First-principles data

At the PBEsol (partly with r²SCAN force constants) + T-matrix level, Ba on Mg's site in MgO [Fm-3m] (neutral) (remark: not checked against measurements) shows a lowest resonant phonon-scattering frequency (sharp or broad, from the scattering phase shifts) of 3.2 THz.